Calculated properties

EtCpH* → EtCp* + H* on the Ru(0001) surface (EtCpH: 1-ethylcyclopentadiene) was studied in harmonic transition-state theory on r2SCAN+rVV10//rev-vdW-DF2 (remark: the same calculation in rev-vdW-DF2 missed its lab check on barriers), where its decadic logarithm of the forward rate coefficient in s⁻¹ at 200 °C equals 11.4, its decadic logarithm of the forward rate coefficient in s⁻¹ at 300 °C equals 11.8, its decadic logarithm of the forward rate coefficient in s⁻¹ at 400 °C equals 12.2, its log10 of the site-normalized backward rate constant in s⁻¹ at unit coverages, 300 °C equals 3.4 and its log₁₀ of the surface reaction probability per collision from the gas phase at 300 °C equals 0.0.
the H-transfer step from adsorbed CH$_3$C(CH$_3$)NH to the Mo(321) surface, CH$_3$C(CH$_3$)NH* → CH$_3$C(CH$_3$)N* + H* was studied in harmonic transition-state theory on optB88-vdW//rev-vdW-DF2 (remark: the same calculation in rev-vdW-DF2 missed its lab check on barriers), where its decadic logarithm of the forward rate coefficient in s⁻¹ at 200 °C equals 5.2, its decadic logarithm of the forward rate coefficient in s⁻¹ at 300 °C equals 6.6, its decadic logarithm of the forward rate coefficient in s⁻¹ at 400 °C equals 7.6, its log10 of the site-normalized backward rate constant in s⁻¹ at unit coverages, 300 °C equals -0.8 and its log₁₀ of the surface reaction probability per collision from the gas phase at 300 °C equals 0.0.
the H-transfer step from adsorbed CH$_3$CHCH$_2$ to the W(110) surface, CH$_3$CHCH$_2$* → CH$_3$CHCH* + H* was studied in harmonic transition-state theory on r2SCAN+rVV10//rev-vdW-DF2 (remark: the same calculation in rev-vdW-DF2 missed its lab check on barriers), where its decadic logarithm of the forward rate coefficient in s⁻¹ at 200 °C equals 11.2, its decadic logarithm of the forward rate coefficient in s⁻¹ at 300 °C equals 11.6, its decadic logarithm of the forward rate coefficient in s⁻¹ at 400 °C equals 11.8, its log10 of the site-normalized backward rate constant in s⁻¹ at unit coverages, 300 °C equals 3.7 and its log₁₀ of the surface reaction probability per collision from the gas phase at 300 °C equals 0.0.
the H-transfer step from adsorbed C$_2$H$_5$ to the Ir(111) surface, C$_2$H$_5$* → CH$_3$CH* + H* was studied in harmonic transition-state theory on r2SCAN+rVV10//rev-vdW-DF2 (remark: the same calculation in rev-vdW-DF2 missed its lab check on barriers), where its decadic logarithm of the forward rate coefficient in s⁻¹ at 200 °C equals 11.0, its decadic logarithm of the forward rate coefficient in s⁻¹ at 300 °C equals 11.3, its decadic logarithm of the forward rate coefficient in s⁻¹ at 400 °C equals 11.5 and its log10 of the site-normalized backward rate constant in s⁻¹ at unit coverages, 300 °C equals 8.3.
Within harmonic transition-state theory on r2SCAN+rVV10//rev-vdW-DF2, the reaction Rh(EtCp)(chd)* + O* → Rh(cyclo[C(CHCH3)CHCHCHCH])(chd)* + OH* on Rh(211) (chd: 1,3-cyclohexadiene) (remark: the same calculation in rev-vdW-DF2 missed its lab check on barriers; the slab's lower magnetic state isn't used) is found to have a log10 of the forward rate coefficient in s⁻¹ per surface site at 200 °C, for unit coverages of the reactants of -15.2, a log10 of the forward rate coefficient in s⁻¹ per surface site at 300 °C, for unit coverages of the reactants of -10.1, a log10 of the forward rate coefficient in s⁻¹ per surface site at 400 °C, for unit coverages of the reactants of -6.6 and a log10 of the site-normalized backward rate constant in s⁻¹ at unit coverages, 300 °C of -23.7.